First-principles data

interstitial H atom in the vicinity of the a-ZrO2/a-Al2O3 interface, 0.6 Å into the amorphous Al2O3 from interface 1, bonded to 1 O at charge +1, bonded to 1 Al + 1 Zr at charge -1 by DFT-r2SCAN (remark: one site in one model; shallow levels aren't counted) → lowest-formation-energy charge state with the Fermi level at the valence band edge of amorphous ZrO2 1 e, equilibrium charge state at E_F = E_C in a-ZrO2 -1 e